Simulation summary

Al2O3 (amorphous) on In2O3(001) (bixbyite), W on In's site with added H (charge +3; spin moment 1 μB; at the interface; nearest its centre are O at 0.9 Å, H at 1.5 Å and W at 1.5 Å) in a stack
functional: PBEsol on HSE06 geometries
remark: atoms' shifts narrowly missed their lab check; one small model of the interface; includes a wider rearrangement of the stack
O 1s ΔBE due to the defect (initial state, single atom, r = 0.9 Å from the defect centre): 2.46 eV
O 1s ΔBE due to the defect (initial state, single atom, r = 2.3 Å from the defect centre): 2.34 eV
O 1s ΔBE due to the defect (initial state, single atom, r = 2.4 Å from the defect centre): 1.57 eV
O 1s ΔBE due to the defect (initial state, single atom, r = 2.5 Å from the defect centre): 1.47 eV
Al 2p ΔBE due to the defect (initial state, single atom, r = 2.6 Å from the defect centre): 1.10 eV
O 1s ΔBE due to the defect (initial state, single atom, r = 2.7 Å from the defect centre): 0.05 eV

Hf0.5Zr0.5O2/SiO2 on a (001)-oriented silicon substrate, O vacancy (charge +2; 2.8 Å into the amorphous Hf0.5Zr0.5O2 from the SiO2/Hf0.5Zr0.5O2 interface nearest the channel's lower face; nearest its centre are O at 0.2 Å, Zr at 2.1 Å and Hf at 2.2 Å) in a stack
functional: PBEsol on HSE06 geometries
remark: atoms' shifts narrowly missed their lab check; one small model of the interface; atoms move off their sites; the defect has rebonded away from its first site
O 1s ΔBE due to the defect (initial state, single atom, r = 0.2 Å from the defect centre): 1.02 eV
Zr 3d ΔBE due to the defect (initial state, single atom, r = 2.1 Å from the defect centre): 0.11 eV
Hf 4f ΔBE due to the defect (initial state, single atom, r = 2.2 Å from the defect centre): 0.60 eV
Zr 3d ΔBE due to the defect (initial state, single atom, r = 2.3 Å from the defect centre): 0.26 eV
Zr 3d ΔBE due to the defect (initial state, single atom, r = 2.4 Å from the defect centre): 0.24 eV
initial-state contribution to the defect-induced O 1s binding-energy shift ΔEB, averaged over 2 atoms at a distance of 2.5 Å from the defect center: 0.10 eV